Formula; Symmetry; Functional; Calculated band gap [eV]
RbLiUS3; Cmcm; hybrid DFT (HSE06); 2.7
Rh7Ir3; C2/m; DFT (r2SCAN); 0.0
monoclinic Ca2InNbO6; P21/c; GW (G₀W₀@r2SCAN); 5.5
C8H19AlCl2N2; P21; hybrid DFT (HSE06); 5.4